DFT (r2SCAN) run on InAlBN₃ [P3m1, no. 156] (remark: doubtful) finished: directionally averaged hole effective mass (harmonic mean) = 0.581 m₀
DFT-PBE run on Sr2ZrTiO6 [P4/mmm], at 1.5 GPa (remark: doubtful) finished: directionally averaged hole effective mass (harmonic mean) = 1.304 m₀
GLLB-SC run on rutile-type CaBr₂ [P4₂/mnm, no. 136], at p = 3 GPa finished: directionally averaged hole effective mass (harmonic mean) = 1.668 m₀
DFT-PBE run on CdInAlO4 [Imma], +4.5% biaxial strain in the (001) plane, other dimensions held finished: directionally averaged hole effective mass (harmonic mean) = 1.789 m₀, ⟨σ_∥⟩ (tension positive) = 10.86 GPa
DFT-PBE run on GeBi₂Te₄, 2D sheet, +2% uniaxial strain along the shortest lattice vector (remark: doubtful: the gap is so narrow that the bands may be inverted) finished: directionally averaged hole effective mass (harmonic mean) = 0.607 m₀
DFT-PBE run on InBN₂ [P3m1, no. 156] finished: directionally averaged hole effective mass (harmonic mean) = 0.357 m₀
DFT-PBEsol run on In₂Ga₃N₅ [C2, no. 5] finished: directionally averaged hole effective mass (harmonic mean) = 0.161 m₀
DFT (LDA) run on Zr₂Se₃S, 2D sheet, in-plane strain: +3%, biaxial finished: directionally averaged hole effective mass (harmonic mean) = 0.179 m₀, energy difference ΔE with respect to the unstrained lattice = 18.83 meV/atom, mean normal membrane stress (tension positive) = 2.410 N/m
PBE+D3 run on In₃GaS₄, 2D sheet, in-plane strain: -0.5%, biaxial finished: directionally averaged hole effective mass (harmonic mean) = 3.457 m₀
revTPSS run on PbSrTi₂O₆ [P4/mmm, no. 123] finished: directionally averaged hole effective mass (harmonic mean) = 0.488 m₀
DFT-PBE run on BiPb₂TaO₆ [Fm3̄m, no. 225] finished: directionally averaged hole effective mass (harmonic mean) = 0.337 m₀
DFT-PBE run on Cu₂AlGaS₄ [I4̄, no. 82], -3% (001) biaxial strain, out-of-plane dimension fixed finished: directionally averaged hole effective mass (harmonic mean) = 0.538 m₀, energy difference ΔE with respect to the unstrained lattice = 19.33 meV/atom, ⟨σ_∥⟩ (tension positive) = -5.842 GPa
rVV10 run on Sn₄S₂TeSe [Pm, no. 6], under biaxial strain of -1.2% in the (001) plane finished: directionally averaged hole effective mass (harmonic mean) = 0.560 m₀, energy difference ΔE with respect to the unstrained lattice = 1.869 meV/atom, ⟨σ_∥⟩ (tension positive) = -0.885 GPa
DFT (r2SCAN) run on WMoS₂Se₂ [Pm, no. 6], under biaxial strain of -3% in the (001) plane finished: directionally averaged hole effective mass (harmonic mean) = 0.965 m₀
DFT-PBEsol run on calcite-type InBO3 [R-3c], -3% biaxial strain in the (10-10) plane finished: directionally averaged hole effective mass (harmonic mean) = 1.381 m₀, energy difference ΔE with respect to the unstrained lattice = 16.13 meV/atom, ⟨σ_∥⟩ (tension positive) = -8.063 GPa
PBEsol+D3(BJ) run on Se3Cl2 [P21/c], -2.4% uniaxial strain along [100] (remark: doubtful) finished: directionally averaged hole effective mass (harmonic mean) = 1.910 m₀
DFT-PBEsol run on Ga2Al3P4As [R3m], on the lattice of In2Al3P4As finished: directionally averaged hole effective mass (harmonic mean) = 0.258 m₀
DFT-PBEsol run on InGaSe₂, 2D sheet, in-plane strain: +0.75%, biaxial finished: directionally averaged hole effective mass (harmonic mean) = 3.145 m₀
DFT (LDA) run on monoclinic Ga₂S₃ finished: directionally averaged hole effective mass (harmonic mean) = 0.519 m₀
DFT (r2SCAN) run on CdZnS₂ [P3m1, no. 156] finished: directionally averaged hole effective mass (harmonic mean) = 0.572 m₀
DFT-PBE run on Na2KTlF6 [Fm-3m] finished: directionally averaged hole effective mass (harmonic mean) = 1.852 m₀
DFT (LDA) run on TiO₂ [P3₂21, no. 154] finished: directionally averaged hole effective mass (harmonic mean) = 1.950 m₀ [experimental value: TiO2 (anatase, I41/amd): hole mass = 0.8 m_e (298 K)]
optB88-vdW run on Ta₂O₅ [C2/m, no. 12], -1.5% (001) biaxial strain, out-of-plane dimension fixed (remark: doubtful) finished: directionally averaged hole effective mass (harmonic mean) = 1.299 m₀
TPSS run on GeSi₃O₈ [Cmmm, no. 65], under biaxial strain of -1.6% in the (001) plane finished: directionally averaged hole effective mass (harmonic mean) = 1.200 m₀, energy difference ΔE with respect to the unstrained lattice = 7.119 meV/atom, ⟨σ_∥⟩ (tension positive) = -8.500 GPa